Calculated properties

r²SCAN run on tetragonal SrRuO3 (I4/mcm, #140), neutral O vacancy (V_O), site 4a at 0 0 0.25, O-rich finished: formation energy without structural relaxation = 4.25 eV, ΔM_tot = 1.9 μB
r²SCAN run on Sc2Cr4Si5 (Ibam, #72), neutral Cr vacancy (V_Cr), site 8g at 0 0.31 0.25, Cr-rich finished: formation energy without structural relaxation = 1.70 eV, ΔM_tot = 0.8 μB
r²SCAN run on orthorhombic antiperovskite Ca3GeO (Pnma, #62), neutral Ca vacancy (V_Ca), site 8d at 0.24 0.02 0.74, Ca-rich finished: formation energy without structural relaxation = 2.93 eV, ΔM_tot = 0.0 μB
r²SCAN run on Ca4In2N (I41/amd, #141), neutral Ca vacancy (V_Ca), site 8e at 0 0.25 0.79, Ca-rich finished: formation energy without structural relaxation = 3.03 eV